Calculated properties

Compound	Space group	System	Functional	Remark	Electron effective mass [electron masses]
CaZn3O4	R3m	-	DFT (PBE)	-	0.22
cubic perovskite lanthanum aluminate	-	[110] axis strained uniaxially by -3%	WC	-	0.53
HfSSe	-	2D slab	MS2	-	0.39
BN	P63/mmc	-0.5% biaxial strain in the (0001) plane	rVV10	-	0.55
wurtzite-derived WZn3N4	-	(100)-plane biaxial strain: -2.4%	DFT (PBEsol)	doubtful	1.43
orthorhombic barium lead zirconium oxide (BaPbZr2O6)	Pmm2	-	PW91	-	0.66
cadmium sulfide	-	2D slab	WC	-	0.50
SnSi3	P-4m2	+1% biaxial strain in the (110) plane	DFT (PBE)	doubtful: the gap is so narrow that the bands may be inverted	0.26
monoclinic cadmium zinc telluride (Cd3ZnTe4)	Cm	-	GLLB-SC	-	0.09
tetragonal B2S2Te	I4_1md	-	DFT (PBEsol)	-	0.89
rhombohedral Al2AsSb	R3m	-	DFT (PBE)	-	0.09
monoclinic silver niobium oxide (Ag2Nb4O11)	C2/m	-	rev-vdW-DF2	doubtful	1.29